compound, space group, theory, mass per unit volume [g/cm3], ΔE vs. competing phases [meV/atom], E_coh per atom [eV atom⁻¹], DOS at the Fermi level [per eV per atom]
NiAg3, No. 129, r2SCAN meta-GGA, 10.18, 66, 3.25, 0.50
BaZnGe3, No. 62, r2SCAN meta-GGA, 5.91, 27, 3.41, 0.17